Simulation summary

Formula & System & Method & Remark & Work function shift ΔΦ on coating [eV] \\
\hline
(110) face of bare molybdenum & ordered monolayer of the alkyne C8H6 (R-C≡CH → RCC* + ½ H2, R = phenyl), Γ = 3.58 molecules nm⁻², 1/cell & r2SCAN+rVV10 on rev-vdW-DF2 geometries & this kind of calculation missed its lab check; such changes were mostly too negative & -0.76 \\